Formula & System & Theory & Remark & Surface stress component parallel to the 5.08 Å lattice vector (positive = tensile) [N/m] & Transverse surface stress (90° to the 5.08 Å cell axis, tensile > 0) [N/m] & Magnitude of the surface shear stress along the 5.08 Å cell edge [N/m] \\
\hline
free-standing (110) slab of polar orthorhombic (Pca21) ZrO$_{2}$ with 8 cation layers & polar axis c, with 1 HCl taken up on each face per 37 Å² cell & r2SCAN+rVV10 & not checked against measurements & -1.29 & 0.79 & 0.01 \\